Computed values

crystal	case	method	remark	mean relative energy of all O-site configurations vs. the lowest-energy structure found, charge +1 [eV]	standard deviation of the energy over all O sites, charge +1 [eV]
H_i in a-InGaZnO₄	168-atom model no. 8	r²SCAN	a learned potential made the glass; not checked against measurements	0.87	0.38
H_i defect in amorphous In-Ga oxide, cation ratio In:Ga = 1:2	180-atom model no. 5	r²SCAN	a learned potential made the glass; not checked against measurements	0.85	0.37